Computed values

According to DFT (PBE), CdZn3O4 (Cm) (+2.25% equibiaxial strain in (001)) has an atomic volume of 13.7 Å³ per atom.